{"formula": "outward diffusion of C at the ferromagnetic Ni(111) surface", "case": "2.1 C atoms/nm², from its most stable site 2.15 to 4.3 Å deep to that up to 2.15 Å deep", "xc": "r2SCAN+rVV10 on rescaled rev-vdW-DF2 geometries", "remark": "the same calculation in rev-vdW-DF2 missed its lab check", "overall energy barrier without zero-point correction [eV]": 2.01}
{"formula": "gaseous AsH2(OMe)", "case": "name: methoxyarsine", "xc": "binary-encounter-Bethe (BEB) theory on G0W0 levels//ωB97X-D3(BJ)", "remark": "not checked against measurements", "total electron ionization cross section at 100 eV [Å²]": 9.13, "total electron ionization cross section at 200 eV [Å²]": 7.18, "total electron ionization cross section at 500 eV [Å²]": 4.18, "total electron ionization cross section at 1000 eV [Å²]": 2.53}
{"formula": "intermediate 2 of the SiF3-N(CH3)SiH3 + OH⁻ reaction in water (Si–N scission, cluster model of SiCN)", "case": "3 further explicit waters, etchant at 1 mol/L, associative path; at this point: adduct", "xc": "ωB97M-V/SMD//B3LYP-D4", "Wiberg bond index (WBI) for the Si-N bond to the departing group": 0.40, "central Si atomic charge (IAO) [e]": 1.98, "intrinsic atomic orbital (IAO) charge of the departing nitrogen [e]": -0.80, "Wiberg bond order of the new Si–O bond": 0.85}
{"formula": "Si–Si bond of the Si cluster SiH2F–SiH3 oxidized by aqueous H2O2 in the presence of F⁻", "case": "3 further explicit waters, etchant at 1 mol/L, its parts already together, multistep oxidation", "xc": "ωB97M-V/SMD//B3LYP-D4", "remark": "this method missed its lab check", "electronic part (gas phase) of the Gibbs activation barrier at 25 °C [kJ/mol]": 73.2, "ΔΔG‡_solv (continuum model, 25 °C) [kJ/mol]": 3.7, "zero-point energy contribution to the Gibbs free energy of activation at 25 °C [kJ/mol]": -13.4, "thermal enthalpy contribution to the Gibbs free energy of activation at 25 °C [kJ/mol]": -0.7, "activation entropy term −TΔS‡ at 25 °C [kJ/mol]": -2.7}
{"formula": "the gas-phase reaction Mo(MeCp)(CO)(NO) + Si(CH3)(OSiH3)3 → Mo(Si(OSiH3)3)(MeCp)(CH3)(CO)(NO)", "case": "second reactant: a molecular model of a methyl; surface modeled: a low-k organosilicate", "xc": "ωB97X-D3(BJ)", "remark": "the path may end in a higher isomer of the product", "net atomic charge of Mo in the product from Hirshfeld population analysis [e]": 0.39}
{"formula": "Si(001) with an overlayer of Al2O3", "case": "O vacancy (charge 0; 3.8 Å into the amorphous Al2O3 from the interface; nearest its centre are Al at 1.3 Å, Al at 1.5 Å and O at 2.4 Å) in a stack", "xc": "PBEsol on HSE06 geometries", "remark": "atoms' shifts narrowly missed their lab check; one small model of the interface; includes a wider rearrangement of the stack", "initial-state contribution to the defect-induced Al 2p binding-energy shift of an atom 1.3 Å from the defect's center [eV]": 0.06, "initial-state contribution to the defect-induced Al 2p binding-energy shift of an atom 1.5 Å from the defect's center [eV]": -0.60, "initial-state contribution to the defect-induced O 1s binding-energy shift of an atom 2.4 Å from the defect's center [eV]": -0.59, "initial-state O 1s core-electron binding energy shift (ΔCEBE) induced by the defect on one atom lying 2.6 Å from its centre, the lower in value of 2 classes at that radius [eV]": -0.68, "defect-induced initial-state O 1s binding-energy shift for one atom 2.6 Å from the defect center (higher-valued of 2 site types at that distance) [eV]": -0.20, "initial-state O 1s core-electron binding energy shift (ΔCEBE) induced by the defect on one atom lying 2.7 Å from its centre, the lower in value of 2 classes at that radius [eV]": -0.17}
{"formula": "hydroxylated anatase TiO2(001), with 4.7 terminal OH per nm²", "case": "surface O atom (bonded to 3 Ti, and to Hf of the adsorbate; 1.8 Å below the adsorbate-free surface's top heavy atom; one of 2 alike) beside intact adsorbed HfBr4, coverage 0.78 per nm²", "xc": "r2SCAN on r2SCAN+rVV10 geometries", "remark": "the real surface's full reconstruction is left out", "ground-state QTAIM charge of O [e]": -1.27, "Q_Bader of O (final state, incl. core-hole charge) [e]": -0.81, "range (max − min) of O 1s shifts over like atoms in the initial-state approximation [eV]": 0.07}
{"formula": "amorphous indium gallium zinc oxide with an atomic ratio of In:Ga:Zn = 10:1:1", "case": "O atom (bonded to 3 In; 2.72 Å from the defect) at an O vacancy holding one H (charge -1; as H on metal; the missing O was bonded to 4 In; nearest metals In at 1.7 Å, In at 1.9 Å, In at 2.6 Å, In at 2.6 Å and In at 4.0 Å)", "xc": "r2SCAN", "remark": "not checked against measurements; a learned potential made the glass; it may ionize in a larger cell; metals trap two of the electrons, and in HSE06 such forms are almost never as stable as charge +1; without the cell's charged background, about 0.2 eV higher per unit of positive charge; with the core hole its sign may differ", "initial-state O 1s core-level shift (CLS) from the mean O binding energy in the defect-free film [eV]": -0.19, "initial-state O 1s core-level shift (CLS) from the same atom's binding energy in the pristine structure [eV]": -0.29}
{"formula": "amorphous indium gallium zinc oxide with an atomic ratio of In:Ga:Zn = 1:1:2", "case": "O atom (bonded to 1 In, 1 Ga and 1 Zn at 1.88 to 2.14 Å), defect-free, quenched sample 8", "xc": "r2SCAN", "remark": "such values missed their lab check; a learned potential made the glass", "¹⁷O quadrupole coupling constant (C_Q) [MHz]": 3.45, "η (EFG)": 0.73}
{"formula": "single Nb atom on Se-deficient freestanding monolayer InSe, one Se atom removed from the top surface", "xc": "r2SCAN+rVV10", "remark": "this method missed its lab check", "adsorption energy at the most stable site, relative to the isolated atom (positive = bound) [eV]": 4.06, "energy at the most stable site relative to bulk Nb [eV]": 2.70, "energy of the lowest-energy site referenced to the adatom on the pristine sheet [eV]": -1.69}
{"formula": "bare In0.5Ga0.5As(110)", "case": "recoil ejection of As from the surface, kick along the outward normal to the As atom, which has 2 As-Ga and 1 As-In bonds to the surface and lies 0.18 Å below the highest atom, 1.46 nm² cell at 0 K, one trajectory after a recoil of 7.593 eV", "xc": "r2SCAN molecular dynamics", "perpendicular kinetic energy E_⊥ of As at 13.38 fs [eV]": 6.76, "perpendicular kinetic energy E_⊥ of As at 24.6 fs [eV]": 5.43, "perpendicular kinetic energy E_⊥ of As at 40.1 fs [eV]": 3.72, "perpendicular kinetic energy E_⊥ of As at 58.76 fs [eV]": 2.36, "perpendicular kinetic energy E_⊥ of As at 80.89 fs [eV]": 1.60, "perpendicular kinetic energy E_⊥ of As at 106.05 fs [eV]": 1.14}
{"formula": "OH-functionalized Si(111) surface with one group bonded to each top-layer Si", "case": "band of the Si-O stretch of O bonded to Mo and Si (mixed with the Mo-O stretch of O bonded to Mo and Si; motion of the slab's own bonds; one mode per cell) at the reacting site after the step O-H* + MoO2Cl2 → O-MoO2Cl* + HCl, 1.2 nm² cell", "xc": "PBEsol", "remark": "not checked against measurements; an idealized termination; the product may have lower forms; rough, from few k-points", "sum of the two in-plane components of the infrared intensity per cell [km/mol]": 4.6}
{"formula": "zinc-blende AlAs", "sg": "F-43m", "case": "vacancy–tellurium complex (V_{As}–Te_{As}), in its lowest form at each charge", "xc": "DD-r2SCAN", "remark": "the pair may not be bound; not checked against measurements", "lowest principal value of the force dipole tensor at defect charge q = +2, Fermi level at the top of the valence band (positive when it dilates the crystal) [eV]": -3.6, "intermediate principal value of the elastic dipole tensor (positive = expansive) for charge state +2, Fermi level at the VBM [eV]": 4.0, "P_max(q = +2, E_F = E_VBM), largest eigenvalue of the elastic dipole tensor (positive = expansion) [eV]": 4.9}
{"formula": "OH-terminated α-cristobalite SiO2(101) bearing 4.9 single Si–OH groups per square nanometer", "case": "N atom (in C7H17HfN2O2; bonded to 2 C and Hf; one of 2 alike) of the adsorbed product of the step O-Hf(NEtMe)3* + HCOOH → O-Hf(NEtMe)2(O2CH)* + HNEtMe (earlier: Hf(NEtMe)4 binds at O-H and loses NEtMe as HNEtMe), coverage 0.61 per nm²", "xc": "r2SCAN+rVV10", "remark": "the product may have lower forms", "minimum N–C bond length [Å]": 1.45, "maximum N–C bond length [Å]": 1.47, "N–Hf bond length [Å]": 2.01, "vertical offset Δz from the highest non-H atom of the pre-adsorption surface [Å]": 2.4}
{"formula": "an O vacancy near the interface of HfO2 on Ga-terminated GaAs(001)", "case": "0.4 Å into the amorphous HfO2 from interface 2, the lower cation-terminated (001) face of GaAs against HfO2, at a site bonded to 2 Ga + 1 Hf", "xc": "HSE06", "remark": "one site in one model", "net spin polarization N↑ − N↓ in charge state +2 [μ_B]": 0.00, "shortest Ga-Hf internuclear distance across the vacancy with the defect in charge state +2 [Å]": 3.44}
{"formula": "H3PO4-induced splitting of Ge(OH)-OGeOH (GeO model cluster) at its Ge–O bond under aqueous conditions", "case": "3 further explicit waters, etchant at 1 mol/L, associative path", "xc": "r2SCAN-D4/SMD//B3LYP-D4", "remark": "this method missed its lab check; counts from a minimum that may not be reached; rough, as its top isn't a saddle", "Gibbs free energy barrier at 25 °C (largest rise from the reactants or any preceding minimum, including off-path minima) [kJ/mol]": 33.2, "base-10 logarithm of the per-bond Eyring rate in s⁻¹ at 25 °C and an etchant concentration of 1 mol L⁻¹": 7.0}
{"formula": "amorphous In-Zn oxide (In:Zn = 5:1)", "case": "Zn atom (bonded to 5 O; 3.15 Å from the defect) at an O vacancy (charge 0; the missing O was bonded to 2 In and 1 Zn; nearest metals In at 1.2 Å, In at 2.1 Å, Zn at 2.2 Å, Zn at 3.1 Å and In at 3.4 Å)", "xc": "HSE06 on r2SCAN geometries", "remark": "such values missed their lab check; a learned potential made the glass; the sign means little, as η is near 1", "C_Q (e²qQ/h) of ⁶⁷Zn [MHz]": -9.1}
{"formula": "Hf0.5Zr0.5O2 (polar orthorhombic Pca2₁) doped with Ba on 3.12% of the cation sublattice and charge-balanced by vacancies on 1.56% of O sites", "case": "(001) film at -3% biaxial strain, one quasi-random Zr16Hf15BaO63 cell, uniform polarization reversal with the polar and spacer layers swapping roles", "xc": "r2SCAN", "remark": "not checked against measurements", "energy barrier for polarization reversal [meV per formula unit]": 83.7, "E_reversed − E_initial (dopants fixed in place) [meV per formula unit]": 40.8, "spontaneous polarization P_s (half the switched charge along c) [μC/cm2]": 56.9}
{"formula": "amorphous CaMgSi2O6 network", "case": "reaction Ca-O + H2 → Ca-H + H-O of one molecule with one Ca-O bond, at one 2.24 Å bond picked for a low transition state, with the attacked Ca bonded to 5 O, and the leaving O to 1 Si, 1 Mg and 1 Ca at angles of 99° and 107° to the bond", "xc": "transition-state theory on r2SCAN+rVV10", "remark": "not checked against measurements; a learned potential made the glass; other bonds change too; the attacked bond doesn't fully break; no tunnelling or back reaction", "log₁₀ A (pre-exponential factor A in s⁻¹, with zero-point correction, 25 °C)": 12.7, "log₁₀ A (pre-exponential factor A in s⁻¹, with zero-point correction, 400 °C)": 12.5, "log₁₀ A (pre-exponential factor A in s⁻¹, with zero-point correction, 900 °C)": 12.3}
{"formula": "NiSi", "sg": "Pnma", "case": "suspended (010)-oriented film, 1.17 nm in thickness,, 7 atomic layers, with 3.5 Cl atoms/nm² adsorbed in an ordered layer on the top face, 300 K, current along [100], by projection on atomic spheres", "xc": "r2SCAN", "relative contribution of atomic layer 6 from the top (nickel and silicon) to the ballistic conductance [%]": 14.0, "relative contribution of atomic layer 7 from the top (nickel and silicon) to the ballistic conductance [%]": 18.9}
{"formula": "reaction Zr(cyclo[CCHCHCHCH])CpCl2* → ZrCpCl2* + cyclo[CCHCHCHCH]* on Al-terminated D023-ZrAl3(110)", "xc": "optB88-vdW//rev-vdW-DF2", "remark": "the same calculation in rev-vdW-DF2 missed its lab check", "activation energy from the adsorbed reactant [eV]": 0.39}
{"formula": "ligand-transfer intermediate in the gas-phase reaction GaH(CH3)2 + AlH3 → GaH2(CH3) + AlH2(CH3)", "case": "singlet, with both the old and the new bonds", "xc": "PBE0-D3(BJ)//ωB97X-D3(BJ)", "remark": "not checked against measurements", "298 K enthalpy referenced to the isolated reactants [kJ/mol]": -109.0}
{"formula": "CoSi2", "sg": "Fm-3m", "case": "vacancy-mediated calcium diffusion, on Si's site, paired with a vacancy of Si", "xc": "optB86b-vdW on r2SCAN geometries", "remark": "not checked against measurements; an upper bound; activation energies built on it missed their lab check", "activation energy for migration in three dimensions [eV]": 3.11}
{"formula": "ordered Hf0.5Zr0.5O2", "sg": "Pc", "case": "hydrogen–titanium complex (H_{i}–Ti_{Hf}), polar orthorhombic phase, Hf and Zr in alternate (001) planes, charge -2, spin 1/2, about C1 symmetry, nucleus: O with 2 Zr at 2.10 to 2.22 Å, 1 Ti at 2.14 Å and 1 Hf at 2.25 Å, 2.14 Å from the atom with the most spin", "xc": "PBEsol on HSE06 geometries", "isotropic part of the ¹⁷O hyperfine tensor [MHz]": 2.64, "¹⁷O anisotropic HFCC A_aniso (A∥ = A_iso + 2A_aniso) [MHz]": -1.22, "C_Q(¹⁷O) [MHz]": -1.56, "net unpaired spin inside the atomic Voronoi polyhedron [electrons]": 0.006}